DFT results

Compound & Symmetry & Functional & Remark & Formation energy from the elements [eV per atom] \\
\hline
In2Ti6O & Fm-3m, #225 & PBEsol & - & -0.80 \\
AgSbSe & Pnma, #62 & PET-OMAD-S+D3(BJ) (machine-learned potential) & - & 0.06 \\
CuDySb2 & P4/nmm, #129 & r²SCAN & - & -0.71 \\
Cu10RhIn & Cm, #8 & optPBE-vdW & doubtful: it includes the strain energy of another functional's geometry & 0.03 \\
ordered Ta0.875Nb0.125 & I4/mmm, #139 & HSE06 & - & 0.00 \\
ordered Ta0.5Nb0.5 & R-3m, #166 & RPA@r2SCAN & - & 0.13 \\
FeWV2 & Fm-3m, #225 & HSE06 & doubtful: it includes the strain energy of another functional's geometry & 0.22 \\
InCs2Cl5 & I4mm, #107 & SG4 & - & -1.57 \\
NiSc2La & P4/mmm, #123 & r²SCAN & - & -0.19 \\
NiBaGe & Pnma, #62 & r2SCAN+rVV10 & - & -0.55 \\
W2VSi6 & C222, #21 & PBEsol & - & -0.47 \\
Ir4CoAl5 & P4/mmm & PBEsol & - & -0.87 \\
Zn2PBr & I-42d, #122 & PBEsol+D3(BJ) & - & -0.44 \\
Ca2MnV2O8 & C2/m & r²SCAN & - & -2.80 \\
Zn6Hg4Cd2Te5Se7 & C2, #5 & N12 & doubtful: it includes the strain energy of another functional's geometry & -0.38 \\
ordered In1.5Ga0.5AlN2P & C2, #5 & mBEEF & doubtful: it includes the strain energy of another functional's geometry & -0.33 \\
PdIr2Y3 & Cmmm, #65 & WC & doubtful: it includes the strain energy of another functional's geometry & -0.84 \\
HfSnSe3 & P21/m, #11 & r²SCAN & doubtful: it includes the strain energy of another functional's geometry & -1.04 \\
ordered Cd0.4Hg0.2Zn0.4Se & R3m, #160 & HSE06 & - & -0.69 \\
ordered Hf0.5Ti0.5WO4 & Cmm2, #35 & BLYP & doubtful: it includes the strain energy of another functional's geometry & -2.67 \\
Zn4CoZr & Pmma, #51 & rMS-RPBEl & doubtful: it includes the strain energy of another functional's geometry & -0.20 \\
Rh2TiSi & I4/mmm, #139 & PBEsol & - & -0.94 \\
IrPdV14 & Pm-3m, #221 & r²SCAN & - & -0.19 \\
Sc5SiS4 & I4/m, #87 & PET-MAD-S 1.6 (machine-learned potential) & - & -1.90 \\